First-principles data

crystal & space group & functional & average DOS within approximately ±0.4 eV of the Fermi level [states/eV per atom] \\
\hline
SnMo2TaS8 & P-6m2 & r²SCAN+rVV10 & 0.208 \\